Relaxed structures from a DFT study of S on Te's site at the Te core of the 30° Shockley partial in ZnTe (F-43m)

They can include metastable forms and reference structures, such as a clean host or a free molecule. Learned potentials proposed many of the starting structures, and made any amorphous part.

The defect in the dipole's cell (STe287Zn288, charge +2), relaxed in r2SCAN:
576
Lattice="23.1802 -21.2111 1.0321 21.8721 21.2111 -1.1864 0 0 17.2967" pbc="T T T"
Te 11.882 10.118 -0.564
Zn 14.389 10.995 -0.45
Zn 29.389 11.068 -0.528
Te 29.386 13.697 -0.489
Te 16.927 6.59 -0.389
Zn 19.425 7.476 -0.35
Zn 26.927 7.524 -0.41
Te 19.413 10.127 -0.379
Te 26.909 10.16 -0.429
Zn 21.91 11.016 -0.374
Te 14.42 13.662 -0.441
Zn 16.934 14.535 -0.361
Zn 24.424 14.561 -0.381
Zn 24.516 3.977 -0.266
Te 24.453 6.617 -0.347
Te 21.928 13.665 -0.348
Te 24.473 17.207 -0.299
Zn 19.519 18.093 -0.253
Te 27.227 -0.457 -0.062
Zn 14.67 0.364 -0.062
Zn 22.223 0.439 -0.084
Zn 29.662 0.501 -0.079
Zn 27.425 -3.109 0.144
Te 15.002 -7.514 0.343
Te 32.585 -3.913 0.277
Zn 12.446 -3.066 0.328
Zn 32.567 -6.608 0.374
Zn 9.989 -6.589 0.562
Te 9.963 -3.964 0.601
Zn 35.127 -3.139 0.653
Te 40.179 -4.016 0.751
Zn 5.095 -3.098 0.819
Te 5.272 -0.453 0.938
Te 42.853 -0.46 0.926
Te 35.37 -0.45 0.954
Zn 2.804 0.457 1.027
Zn 40.384 0.453 0.971
Te 40.565 3.098 1.181
Zn 5.54 3.951 1.269
Zn 35.693 4.1 1.332
Te 35.676 6.711 1.403
Zn 33.17 0.729 1.541
Zn 8.105 7.477 1.486
Te 10.7 3.014 1.584
Te 33.183 3.288 1.597
Zn 30.652 7.582 1.609
Te 30.647 10.203 1.618
Zn 13.185 3.933 1.717
Te 13.16 6.593 1.674
Te 28.191 6.646 1.747
Te 15.656 10.13 1.723
Zn 25.654 11.034 1.741
Zn 28.151 14.571 1.691
Zn 28.224 4.015 1.822
Te 20.698 6.607 1.821
Zn 15.662 7.471 1.758
Zn 23.187 7.495 1.812
Te 23.165 10.14 1.786
Zn 18.16 11.008 1.779
Te 18.186 13.664 1.801
Te 25.661 13.676 1.772
Zn 20.69 14.551 1.82
Te 18.279 3.076 1.873
Te 25.778 3.083 1.906
Zn 20.766 3.961 1.901
Te 20.754 17.204 1.9
Zn 23.259 18.111 1.877
Zn 11.142 0.367 1.958
Te 16.017 -0.468 2.099
Te 23.487 -0.454 2.098
Te 30.964 -0.442 2.11
Zn 18.478 0.437 2.064
Zn 25.956 0.445 2.082
Te 26.18 -18.109 2.284
Zn 21.199 -17.21 2.315
Te 21.16 -3.976 2.262
Te 28.73 -3.972 2.334
Zn 16.157 -3.102 2.307
Zn 23.649 -3.1 2.255
Te 21.256 -14.566 2.391
Te 28.767 -14.598 2.402
Zn 23.762 -13.682 2.377
Te 23.777 -11.031 2.395
Zn 26.284 -10.161 2.418
Zn 18.781 -10.139 2.427
Te 18.743 -7.499 2.4
Te 26.269 -7.503 2.377
Zn 21.235 -6.622 2.354
Zn 28.774 -6.64 2.433
Zn 31.239 -3.12 2.386
Zn 16.307 -13.645 2.476
Te 31.304 -11.064 2.508
Te 16.285 -11.016 2.509
Zn 13.745 -6.648 2.514
Te 13.7 -4.024 2.451
Zn 33.811 -10.187 2.611
Te 33.827 -7.506 2.56
Zn 11.271 -10.137 2.664
Te 11.251 -7.51 2.69
Zn 36.348 -6.669 2.747
Te 36.402 -3.996 2.818
Zn 8.797 -3.1 2.829
Zn 38.941 -3.128 2.916
Te 6.309 -4.004 2.961
Te 8.861 -0.468 3.027
Te 39.108 -0.464 3.113
Zn 6.437 0.503 3.131
Zn 36.674 0.507 3.139
Zn 44.13 0.452 3.096
Te 1.563 -0.446 3.198
Zn 39.362 4.017 3.357
Te 6.788 3.117 3.459
Te 36.855 3.129 3.467
Zn 9.361 3.963 3.642
Zn 34.424 7.584 3.585
Te 9.356 6.614 3.676
Zn 31.886 4.126 3.779
Te 31.923 6.731 3.755
Zn 11.878 7.462 3.814
Te 11.886 10.135 3.764
Zn 29.386 11.056 3.797
Te 29.388 13.684 3.836
Te 14.511 3.068 3.927
Te 16.936 6.605 3.938
Zn 26.925 7.518 3.914
Te 19.417 10.134 3.946
Te 26.905 10.154 3.895
Zn 14.395 11.002 3.876
Te 14.423 13.668 3.884
Zn 24.427 14.564 3.944
Te 29.487 3.12 3.989
Zn 17.004 3.958 4.016
Te 24.449 6.614 3.976
Zn 19.434 7.484 3.976
Zn 21.914 11.02 3.951
Te 21.931 13.67 3.977
Zn 16.937 14.538 3.963
Te 24.482 17.213 4.028
Te 22.039 3.077 4.079
Zn 24.512 3.973 4.058
Zn 19.519 18.094 4.069
Te 19.738 -0.453 4.25
Zn 22.215 0.437 4.242
Zn 14.803 0.453 4.248
Zn 29.664 0.501 4.247
Te 12.369 -0.505 4.298
Te 27.23 -0.456 4.265
Te 24.93 -3.978 4.434
Zn 19.893 -3.096 4.415
Te 22.429 -18.111 4.466
Zn 24.945 -17.218 4.454
Te 25.009 -14.569 4.534
Te 22.497 -7.501 4.521
Zn 24.996 -6.632 4.527
Te 17.414 -3.985 4.475
Zn 27.426 -3.108 4.469
Te 17.522 -14.557 4.624
Zn 20.023 -13.671 4.561
Zn 27.528 -13.707 4.567
Te 20.024 -11.028 4.585
Te 27.545 -11.045 4.584
Zn 22.524 -10.15 4.555
Te 30.06 -7.503 4.612
Zn 17.483 -6.625 4.564
Te 32.584 -3.915 4.6
Zn 12.454 -3.122 4.606
Zn 30.058 -10.179 4.665
Zn 15.031 -10.145 4.683
Te 14.997 -7.514 4.672
Zn 32.566 -6.611 4.698
Te 12.53 -11.005 4.81
Zn 10.017 -6.678 4.888
Te 10.008 -4.056 4.947
Zn 35.126 -3.14 4.976
Te 40.18 -4.013 5.074
Zn 5.108 -3.096 5.139
Te 42.852 -0.459 5.237
Te 5.284 -0.446 5.32
Te 35.37 -0.45 5.277
Zn 10.095 0.394 5.287
Zn 40.382 0.454 5.288
Zn 2.795 0.463 5.393
Te 40.565 3.098 5.503
Zn 5.539 3.979 5.627
Zn 35.693 4.102 5.656
Te 35.674 6.714 5.727
Te 10.587 2.999 5.807
Zn 33.172 0.73 5.864
Te 33.183 3.288 5.922
Zn 8.12 7.461 5.852
Zn 30.651 7.576 5.934
Te 30.647 10.196 5.944
Zn 13.142 3.856 6.03
Te 13.129 6.541 5.996
Te 15.645 10.11 6.048
Zn 28.149 14.558 6.017
Zn 28.222 4.012 6.146
Te 20.699 6.605 6.147
Te 28.189 6.642 6.071
Zn 15.635 7.444 6.083
Zn 23.188 7.493 6.137
Te 23.164 10.137 6.111
Zn 18.15 10.996 6.104
Zn 25.653 11.029 6.066
Te 18.18 13.655 6.125
Te 25.658 13.672 6.096
Zn 20.684 14.544 6.145
Te 18.28 3.075 6.205
Te 25.775 3.081 6.23
Zn 20.769 3.96 6.229
Te 20.746 17.198 6.222
Zn 23.25 18.103 6.203
Te 16.008 -0.466 6.44
Te 23.482 -0.456 6.423
Te 30.967 -0.442 6.435
Zn 18.484 0.439 6.398
Zn 25.952 0.443 6.406
Te 26.185 -18.105 6.618
Zn 21.198 -17.21 6.635
Te 21.161 -3.978 6.587
Zn 16.147 -3.111 6.629
Zn 23.65 -3.102 6.58
Te 21.257 -14.566 6.712
Te 28.77 -14.581 6.747
Zn 23.763 -13.682 6.696
Te 23.777 -11.031 6.717
Zn 26.284 -10.162 6.737
Te 18.742 -7.499 6.726
Te 26.27 -7.504 6.699
Zn 21.235 -6.624 6.679
Te 28.731 -3.972 6.657
Zn 31.241 -3.12 6.71
Zn 16.307 -13.646 6.801
Te 31.308 -11.074 6.848
Te 16.284 -11.017 6.833
Zn 18.78 -10.14 6.752
Zn 13.741 -6.639 6.84
Zn 28.775 -6.64 6.754
Te 13.68 -4.009 6.788
Zn 33.81 -10.183 6.94
Te 33.827 -7.503 6.886
Zn 11.275 -10.154 6.998
Te 11.257 -7.53 7.041
Zn 36.348 -6.667 7.072
Te 36.402 -3.994 7.142
Zn 8.797 -3.143 7.122
Zn 38.94 -3.126 7.239
Te 6.304 -4.014 7.287
Te 8.985 -0.56 7.407
Te 39.111 -0.462 7.435
Zn 44.098 0.457 7.415
Te 1.519 -0.452 7.522
Zn 6.525 0.441 7.533
Zn 36.676 0.507 7.462
Zn 39.363 4.016 7.681
Te 6.79 3.07 7.801
Te 36.856 3.13 7.79
Zn 34.424 7.579 7.913
Zn 9.371 3.818 8.002
Te 9.373 6.518 8.023
Zn 31.885 4.125 8.104
Te 31.922 6.729 8.081
Zn 11.871 7.443 8.139
Te 11.881 10.119 8.086
Zn 29.383 11.044 8.122
Zn 26.923 7.513 8.239
Te 26.901 10.148 8.22
Zn 14.39 10.995 8.199
Te 14.42 13.662 8.207
Te 29.377 13.671 8.163
Te 14.462 3.042 8.255
Te 29.487 3.119 8.314
Zn 16.968 3.934 8.336
Te 16.922 6.587 8.26
Te 24.447 6.61 8.302
Zn 19.423 7.471 8.299
Te 19.41 10.123 8.27
Zn 21.908 11.012 8.275
Te 21.925 13.662 8.301
Zn 16.933 14.535 8.287
Zn 24.421 14.555 8.271
Te 22.037 3.074 8.406
Zn 24.512 3.971 8.383
Te 24.471 17.204 8.35
Zn 19.514 18.093 8.393
Zn 14.679 0.411 8.54
Te 12.213 -0.572 8.646
Te 19.733 -0.456 8.579
Te 27.23 -0.459 8.588
Zn 22.213 0.435 8.568
Zn 29.664 0.5 8.571
Zn 19.892 -3.1 8.738
Te 22.42 -18.108 8.79
Zn 24.934 -17.212 8.781
Te 22.499 -7.503 8.845
Te 17.41 -3.983 8.798
Te 24.932 -3.981 8.759
Zn 27.428 -3.111 8.794
Te 17.524 -14.558 8.948
Te 25.002 -14.564 8.858
Zn 20.026 -13.674 8.884
Zn 27.515 -13.688 8.899
Te 20.026 -11.03 8.908
Te 27.541 -11.031 8.91
Zn 22.526 -10.152 8.879
Te 30.059 -7.495 8.936
Zn 17.483 -6.625 8.89
Zn 24.998 -6.636 8.852
Te 32.585 -3.914 8.926
Zn 30.055 -10.167 8.988
Zn 15.03 -10.144 9.006
Te 14.996 -7.512 8.996
Zn 32.567 -6.609 9.024
Zn 12.429 -3.146 8.983
Te 12.532 -11.01 9.145
Zn 9.997 -6.681 9.228
Te 9.97 -4.061 9.3
Zn 35.127 -3.139 9.301
Te 40.176 -4.016 9.397
Zn 5.094 -3.108 9.476
Te 5.217 -0.456 9.629
Te 35.372 -0.45 9.601
Te 42.846 -0.459 9.567
Zn 40.379 0.454 9.615
Zn 2.75 0.469 9.7
Te 40.564 3.098 9.828
Zn 5.521 3.98 9.952
Zn 35.694 4.099 9.98
Te 35.676 6.71 10.053
Zn 8.113 7.464 10.149
Zn 33.171 0.728 10.183
Te 10.688 2.992 10.249
Te 33.184 3.287 10.246
Te 13.153 6.585 10.327
Zn 30.651 7.577 10.26
Te 30.646 10.197 10.271
Zn 28.144 14.56 10.343
Zn 13.171 3.926 10.387
Te 28.189 6.643 10.396
Zn 15.657 7.465 10.41
Te 15.652 10.124 10.372
Te 23.16 10.133 10.436
Zn 18.156 11.003 10.428
Zn 25.649 11.027 10.391
Te 18.18 13.659 10.449
Te 25.655 13.668 10.422
Te 18.262 3.07 10.525
Zn 28.223 4.012 10.47
Te 20.691 6.599 10.471
Zn 23.181 7.488 10.461
Zn 20.684 14.547 10.469
Te 20.742 17.2 10.545
Zn 23.246 18.108 10.527
Te 25.776 3.08 10.554
Zn 20.757 3.953 10.551
Te 15.946 -0.466 10.746
Te 23.485 -0.458 10.743
Zn 18.441 0.433 10.707
Zn 25.955 0.443 10.729
Te 30.967 -0.442 10.76
Zn 11.132 0.375 10.784
Te 26.169 -18.103 10.94
Te 21.161 -3.979 10.909
Zn 23.65 -3.104 10.903
Zn 21.197 -17.209 10.965
Te 21.257 -14.565 11.039
Zn 23.763 -13.682 11.026
Te 23.778 -11.031 11.043
Te 18.744 -7.501 11.048
Te 26.27 -7.505 11.026
Zn 21.237 -6.625 11.002
Te 28.732 -3.972 10.983
Zn 16.146 -3.103 10.951
Zn 31.241 -3.12 11.035
Te 28.763 -14.579 11.062
Zn 16.308 -13.647 11.124
Zn 26.285 -10.163 11.07
Zn 18.781 -10.142 11.075
Zn 28.775 -6.641 11.082
Te 13.687 -4.027 11.123
Te 31.306 -11.074 11.161
Te 16.285 -11.017 11.156
Te 33.827 -7.509 11.21
Zn 13.739 -6.658 11.171
Zn 33.811 -10.191 11.264
Zn 11.271 -10.149 11.328
Te 11.25 -7.523 11.377
Zn 36.347 -6.671 11.396
Te 36.401 -3.998 11.466
Zn 8.784 -3.118 11.507
Te 6.298 -4.017 11.614
Zn 38.939 -3.129 11.564
Zn 44.102 0.454 11.744
Te 8.836 -0.497 11.756
Te 39.108 -0.465 11.761
Zn 6.415 0.491 11.812
Zn 36.675 0.505 11.788
Te 1.523 -0.448 11.857
Zn 39.362 4.016 12.005
Te 6.779 3.105 12.112
Te 36.855 3.128 12.115
Zn 34.425 7.58 12.237
Zn 9.358 3.919 12.334
Te 9.357 6.582 12.337
Zn 31.886 4.125 12.428
Te 31.923 6.729 12.406
Te 11.883 10.123 12.415
Zn 29.386 11.062 12.447
Zn 11.873 7.446 12.473
Te 26.906 10.155 12.545
Zn 14.391 10.995 12.527
Te 14.42 13.662 12.533
Te 29.385 13.69 12.489
Te 14.495 3.057 12.588
Te 29.487 3.12 12.638
Te 16.929 6.598 12.589
Te 24.448 6.613 12.624
Zn 19.428 7.478 12.628
Zn 26.924 7.519 12.563
Te 19.412 10.128 12.595
Zn 21.909 11.015 12.601
Te 21.924 13.664 12.625
Zn 16.933 14.535 12.612
Zn 24.419 14.559 12.596
Te 22.036 3.075 12.727
Zn 16.99 3.95 12.675
Zn 24.511 3.972 12.706
Te 24.464 17.204 12.671
Zn 19.514 18.092 12.719
Te 19.725 -0.453 12.884
Te 27.231 -0.457 12.912
Zn 14.764 0.439 12.939
Zn 22.207 0.435 12.88
Zn 29.665 0.501 12.895
Te 22.422 -18.109 13.117
Zn 24.938 -17.213 13.116
Te 17.409 -3.983 13.116
Te 24.931 -3.979 13.082
Zn 19.889 -3.095 13.057
Zn 27.427 -3.108 13.117
Te 12.308 -0.486 13.065
Te 25.006 -14.565 13.186
Zn 20.024 -13.672 13.209
Zn 27.526 -13.707 13.236
Te 20.025 -11.029 13.233
Te 27.544 -11.045 13.238
Zn 22.524 -10.15 13.204
Te 22.498 -7.502 13.169
Zn 17.484 -6.625 13.209
Zn 24.997 -6.632 13.176
Te 32.585 -3.916 13.25
Te 17.523 -14.558 13.272
Zn 30.058 -10.181 13.314
Zn 15.032 -10.148 13.331
Te 15 -7.518 13.322
Te 30.06 -7.504 13.26
Zn 32.566 -6.612 13.347
Zn 12.433 -3.111 13.276
Te 12.532 -11.009 13.47
Zn 10.003 -6.639 13.566
Te 9.982 -4.013 13.648
Zn 35.127 -3.141 13.625
Te 40.176 -4.017 13.723
Zn 5.082 -3.093 13.793
Te 35.372 -0.451 13.927
Te 42.843 -0.461 13.893
Zn 40.377 0.453 13.94
Te 5.235 -0.454 13.967
Zn 2.78 0.461 14.038
Zn 9.963 0.256 14.188
Te 40.561 3.097 14.153
Zn 5.551 3.947 14.305
Zn 35.694 4.098 14.305
Te 35.677 6.709 14.376
Zn 33.173 0.728 14.514
Te 10.559 2.913 14.495
Zn 8.116 7.455 14.5
Te 33.184 3.287 14.571
Te 13.118 6.508 14.65
Zn 30.652 7.582 14.583
Te 30.648 10.203 14.594
Zn 13.117 3.808 14.709
Te 28.19 6.646 14.72
Zn 15.621 7.428 14.736
Te 15.639 10.098 14.697
Zn 25.656 11.039 14.715
Te 25.665 13.681 14.744
Zn 28.153 14.593 14.666
Zn 28.223 4.015 14.794
Te 20.702 6.608 14.795
Zn 23.19 7.497 14.785
Te 23.168 10.141 14.759
Zn 18.144 10.99 14.753
Te 18.175 13.65 14.774
Zn 20.68 14.542 14.794
Te 18.286 3.076 14.853
Te 25.776 3.083 14.877
Zn 20.771 3.963 14.878
Te 20.741 17.195 14.871
Zn 23.247 18.1 14.851
Zn 18.488 0.437 15.043
Te 16.026 -0.461 15.098
Te 23.48 -0.454 15.062
Te 30.966 -0.442 15.084
Zn 25.951 0.444 15.05
Te 21.158 -3.975 15.23
Zn 23.647 -3.1 15.226
Te 26.183 -18.106 15.269
Zn 21.194 -17.209 15.287
Zn 23.76 -13.68 15.349
Te 26.269 -7.502 15.348
Zn 21.235 -6.622 15.325
Te 28.731 -3.971 15.306
Zn 16.145 -3.102 15.273
Te 21.254 -14.565 15.362
Te 28.771 -14.602 15.404
Zn 16.309 -13.648 15.449
Te 23.776 -11.03 15.367
Zn 26.282 -10.16 15.388
Zn 18.782 -10.139 15.4
Te 18.743 -7.498 15.371
Zn 28.774 -6.639 15.401
Te 13.685 -4.008 15.436
Zn 31.241 -3.12 15.358
Te 31.306 -11.078 15.494
Te 16.287 -11.019 15.481
Te 33.826 -7.506 15.534
Zn 13.743 -6.632 15.488
Zn 33.808 -10.187 15.589
Zn 11.272 -10.139 15.65
Te 11.257 -7.513 15.698
Zn 36.347 -6.669 15.721
Te 36.402 -3.996 15.791
Zn 8.742 -2.905 15.778
Te 6.309 -3.986 15.928
Zn 38.941 -3.127 15.889
S 8.806 -0.612 15.953
Te 39.111 -0.464 16.089
Zn 6.706 0.307 16.092
Zn 36.677 0.506 16.113
Zn 44.1 0.455 16.069
Te 1.515 -0.456 16.175
Zn 39.363 4.016 16.331
Te 6.819 2.989 16.442
Te 36.856 3.128 16.44
Zn 34.425 7.579 16.559
Zn 9.359 3.825 16.653
Te 9.37 6.522 16.668
Te 31.923 6.731 16.728
Zn 31.885 4.126 16.751
Zn 11.868 7.441 16.784
Te 14.484 3.022 16.909
Te 29.486 3.121 16.961
Zn 16.97 3.937 16.983
Te 12.253 -0.534 17.135
Te 22.045 3.079 17.053
Te 19.752 -0.452 17.221
Te 22.42 -18.109 17.438
Zn 24.934 -17.214 17.428
Te 17.414 -3.981 17.441
Te 24.929 -3.978 17.406
Zn 19.892 -3.095 17.384
Te 25.001 -14.565 17.507
Zn 20.025 -13.672 17.534
Zn 27.516 -13.693 17.546
Zn 22.525 -10.15 17.529
Te 22.497 -7.5 17.493
Zn 17.485 -6.621 17.535
Zn 24.996 -6.632 17.5
Te 17.524 -14.558 17.598
Te 20.025 -11.028 17.557
Te 27.54 -11.035 17.558
Zn 30.052 -10.164 17.631
Te 30.058 -7.493 17.582
Zn 15.033 -10.144 17.653
Te 12.535 -11.01 17.787
